Q: What does r²SCAN+rVV10 shifted to the HSE06 gap give for SrAl2SnS6 in C2/c?
A: The refractive index at long wavelengths is 2.42, the electronic permittivity is 5.84, the refractive index at 589 nm is 2.66, the birefringence at long wavelengths is 0.097, the birefringence at 589 nm is 0.250 and the onset of direct absorption at 1 per μm is 1.88 eV.

Q: What does r²SCAN+rVV10 shifted to the HSE06 gap give for cubic ThFr2I6 in Fm-3m?
A: The refractive index at long wavelengths is 2.00, the electronic permittivity is 4.00, the refractive index at 589 nm is 2.08, the Abbe number is 16, the onset of direct absorption at 1 per μm is 4.06 eV and the calculated onset above band gap is 0.19 eV.